Computed values

We ran GGA-PBE on Ta substituting for Hf in HfZr3N4 [Pm-3m] (1 in 4) (remark: doubtful: it includes the strain energy of another functional's geometry) and found that its substitution energy E$_{sub}$ is 1.64 eV.

We ran r²SCAN on a 2D sheet of Ga$_6$Te$_3$Se$_2$S (remark: doubtful) and found that its valence band maximum below the vacuum level is 5.64 eV.

We ran PBE+D3(BJ) on Vac$_\text{O}^{×}$ in pyrite-type germanium dioxide (24-atom cell, O-rich growth conditions) (remark: doubtful: it includes the strain energy of another functional's geometry) and found that its formation energy E$_f$ is 4.11 eV.

We ran HSE on ordered MgS$_{0.5}$Se$_{0.5}$ [P3m1] and found that its theoretical minimum direct band gap is 3.659 eV.

We ran LDA on Vac$_\text{Zn}^{×}$ in Zn$_2$RuLi [Fm$\bar{3}$m] (periodic cell with 32 atoms) and found that its N(E) within ~0.4 eV of E$_F$ is 0.577 states/eV per atom.

We ran LAK on As substituting for Se in rock-salt CaSe [Fm-3m] (1 in 16) and found that its total spin magnetic moment of the cell is 1 μ_B and its maximum local spin moment is 0.300 μ_B.

We ran MACE-MPA-0 (machine-learned potential) on the (010) surface of Ge2Sb2Te5 [Cm] (12.0 Å film) and found that its surface energy per unit area is 0.07 J/m2.

When Ba$_\text{Sr}$ in Pt$_2$Sr [Fd$\bar{3}$m] (substitution level 1/8) is calculated with GGA-PBEsol, the N(E) within ~0.4 eV of E$_F$ is 0.555 states/eV per atom.